DFT results

crystal & symmetry & method & remark & mixing enthalpy with respect to R3̄m KNa₂Au₃P₂ and R3̄m KLi₂Au₃P₂ [meV per atom] \\
\hline
KNaLiAu₃P₂ & No. 160 & OFR2 & doubtful: the cell and its end members may not have kept one structure & 4.425 \\